First-principles data

| Crystal | Space group | System | Theory | V/N [Å³/atom] |
|---|---|---|---|---|
| tetragonal BaMgTe2 | P4/mmm | - | DFT-HSE06 | 36.3 |
| trigonal W2Re2S3Te5 | P3m1 | - | rVV10 | 23.2 |
| Au2GeSe3 | Cmc21 | +1.5% biaxial strain in the (100) plane | r2SCAN+D3(BJ) | 25.8 |
| hexagonal CsScS2 | P6_3/mmc | at a pressure of 0.5 GPa | r2SCAN+SOC | 25.6 |
| tetragonal MgAu2F12 | P-4m2 | at a pressure of 1 GPa | PET-OMat-S+D3(BJ) (machine-learned potential) | 15.0 |
| orthorhombic Ta2Co2AlAs | Fdd2 | - | DFT-PBEsol | 15.2 |
| monoclinic Ta3NbO10 | Cm | at a pressure of 4 GPa | DFT-PBEsol | 13.6 |
| PtCo2CuRuAl5 | Cm | +3% uniaxial strain along [010] | SevenNet-l3i5 (machine-learned potential) | 14.3 |